Compound	Space group	System	Functional	Migration barrier for Ag by vacancies in all three directions [eV]
ordered AgBr₀.₂₅Cl₀.₇₅	Pm3̄m	ion: Ag, by: vacancy, directions: 3	r2SCAN+rVV10 (on a learned potential's structures, which DFT didn't relax again where its forces were small, with any size correction from that potential's own relaxations)	0.26
Ag₂BeBr₄	Fd3̄m	ion: Ag, by: vacancy, directions: 3	r2SCAN+rVV10 (on a learned potential's structures, which DFT didn't relax again where its forces were small, with any size correction from that potential's own relaxations)	0.15